Simulation summary

crystal	case	theory	remark	initial-state O 1s binding-energy shift (relative to its element's mean in the defect-free film) [eV]	initial-state O 1s binding-energy shift (relative to the same atom without the defect) [eV]
low-density amorphous structure of InGaZnO$_4$ at 5.53 grams per cubic centimetre	O atom (bonded to 2 In and 1 Ga; 3.28 Å from the defect) at an O vacancy (charge 0; the missing O was bonded to 1 In, 1 Ga and 1 Zn; nearest metals Ga at 1.5 Å, Zn at 1.7 Å, In at 2.1 Å, Ga at 2.8 Å and Ga at 3.3 Å)	r2SCAN meta-GGA	not checked against measurements; a learned potential made the glass; with the core hole its sign may differ	0.29	0.10